Dy₄Ba₃O₉ [R3̄c]
functional: HSE06 hybrid DFT
remark: 4f levels left out
calculated direct gap E_g^dir: 5.29 eV

TaKSe₃ [P6₃mc]
functional: r2SCAN meta-GGA
average volume per atom: 28.7 A^3/atom

CrRbO₂ [R3̄m]
functional: DFT (PBE)
calculated direct gap E_g^dir: 1.84 eV

RuFeSr₂O₆ [Fm3̄m]
functional: r2SCAN+U
heat of formation: -2.28 eV atom⁻¹